Calculated properties

AlY2Si2 (space group Immm, #71), under biaxial strain of -0.5% in the (001) plane / r2SCAN meta-GGA / density of states within about 0.2 eV of the Fermi energy 0.447 states/eV per atom / E_strain 0.602 meV/atom / average in-plane stress (tensile positive) -0.924 GPa
AlCoIrTi (space group F-43m, #216), under 8 GPa pressure / MS-PBEl / density of states within about 0.2 eV of the Fermi energy 0.262 states/eV per atom / average Fermi velocity 4.637 10⁵ m/s / spin polarization near the Fermi level 99.99 % / maximum site-projected spin moment 1.203 μ_B
PtRhB2 (space group I-4m2), at 4.5 GPa / r2SCAN meta-GGA / density of states within about 0.2 eV of the Fermi energy 0.451 states/eV per atom / average Fermi velocity 5.015 10⁵ m/s
Pd2P (space group Fm-3m, #225) / HSE06 hybrid DFT / density of states within about 0.2 eV of the Fermi energy 0.518 states/eV per atom / average Fermi velocity 7.578 10⁵ m/s
MnFe2Pt (space group R-3m), on the lattice of MnFe2Ni / r2SCAN meta-GGA / density of states within about 0.2 eV of the Fermi energy 0.552 states/eV per atom / average Fermi velocity 4.532 10⁵ m/s / spin polarization near the Fermi level -36.27 % / maximum site-projected spin moment 3.300 μ_B
AgTi2 (space group I4/mmm, #139), ε_[100] = -2%, uniaxial / GAM / density of states within about 0.2 eV of the Fermi energy 0.858 states/eV per atom / average Fermi velocity 2.836 10⁵ m/s / E_strain 3.662 meV/atom / axial stress under uniaxial loading (tensile positive) -2.357 GPa
MoCu2Br6 (space group R-3, #148), under biaxial strain of -1.2% in the (0001) plane / r²SCAN+D3(BJ) / density of states within about 0.2 eV of the Fermi energy 0.543 states/eV per atom / spin polarization near the Fermi level 98.39 % / maximum site-projected spin moment 1.979 μ_B / E_strain 1.587 meV/atom / average in-plane stress (tensile positive) -0.890 GPa
AlFeRuHf (space group F-43m, #216) / r2SCAN meta-GGA / density of states within about 0.2 eV of the Fermi energy 0.943 states/eV per atom / average Fermi velocity 2.197 10⁵ m/s / spin polarization near the Fermi level -85.61 % / maximum site-projected spin moment 1.235 μ_B
hexagonal SnNi3, under biaxial strain of +1.6% in the (10-10) plane / DFT-LDA / density of states within about 0.2 eV of the Fermi energy 0.595 states/eV per atom / E_strain 6.661 meV/atom / average in-plane stress (tensile positive) 5.249 GPa
BiNi6V (space group P4/mmm, #123), under biaxial strain of -1% in the (001) plane / DFT (PBEsol) (remark: doubtful: the average over energy may be far from the value at the Fermi level itself, and can even change the other way) / density of states within about 0.2 eV of the Fermi energy 0.807 states/eV per atom
HfWSe2Te2 (space group P-6m2) / rVV10+SOC / density of states within about 0.2 eV of the Fermi energy 0.410 states/eV per atom
MoNb2TaP4 (space group P3m1, #156) / DFT-LDA / density of states within about 0.2 eV of the Fermi energy 0.330 states/eV per atom
zirconium disilicide (space group Cmcm, #63) / DFT-LDA / density of states within about 0.2 eV of the Fermi energy 0.221 states/eV per atom
VRu3B (space group Pm-3m) / DFT (PBEsol) / density of states within about 0.2 eV of the Fermi energy 0.508 states/eV per atom / VRH shear modulus G 179.3 GPa / E_VRH 442.8 GPa / elastic stiffness constant C11 612.8 GPa / elastic stiffness constant C12 111.1 GPa / elastic stiffness constant C44 142.8 GPa
VHf3C4 (space group Pm-3m, #221) / LAK / density of states within about 0.2 eV of the Fermi energy 0.291 states/eV per atom
PbCaO2S (space group P4mm, #99) / rMS-RPBEl / density of states within about 0.2 eV of the Fermi energy 0.206 states/eV per atom
Mn2Ni3Co (space group P2/m, #10), cell parameters taken from CoNi3Al2 / vdW-DF / density of states within about 0.2 eV of the Fermi energy 0.775 states/eV per atom / spin polarization near the Fermi level -19.45 % / maximum site-projected spin moment 3.310 μ_B
PtZr4Ge (space group I422, #97) / DFT (PBEsol) / density of states within about 0.2 eV of the Fermi energy 1.043 states/eV per atom / VRH shear modulus G 37.21 GPa / E_VRH 102.3 GPa / elastic stiffness constant C11 191.5 GPa / elastic stiffness constant C12 114.3 GPa / elastic stiffness constant C13 112.6 GPa
L12 titanium trialuminide, ε_[110] = +0.5%, uniaxial / vdW-DF3-opt1 / density of states within about 0.2 eV of the Fermi energy 0.589 states/eV per atom / average Fermi velocity 5.177 10⁵ m/s / E_strain 0.225 meV/atom / axial stress under uniaxial loading (tensile positive) 0.909 GPa
HfSeTe (space group P3m1, #156), under 1.5 GPa pressure / rVV10 / density of states within about 0.2 eV of the Fermi energy 0.211 states/eV per atom / average Fermi velocity 3.539 10⁵ m/s
HfGe (space group P63/mmc) / r2SCAN meta-GGA / density of states within about 0.2 eV of the Fermi energy 0.127 states/eV per atom / unscreened plasma energy averaged over polarisation directions 2.752 eV / free-carrier plasma energy in the c direction 3.243 eV / orientationally averaged ρλ figure of merit 47.44 10⁻¹⁶ Ω m² / basal-plane resistivity scaling figure of merit (ρ0λ) 56.53 10⁻¹⁶ Ω m² / c-axis resistivity scaling figure of merit (ρ0λ) 35.90 10⁻¹⁶ Ω m²
TaGe2 (space group P6222) / r2SCAN meta-GGA / density of states within about 0.2 eV of the Fermi energy 0.359 states/eV per atom
InCu2 (space group R3m, #160) / r²SCAN+D3(BJ)-ATM (remark: doubtful) / density of states within about 0.2 eV of the Fermi energy 0.320 states/eV per atom / average Fermi velocity 9.076 10⁵ m/s
NbIr7 (space group Fm-3m) / rev-vdW-DF2 / density of states within about 0.2 eV of the Fermi energy 0.792 states/eV per atom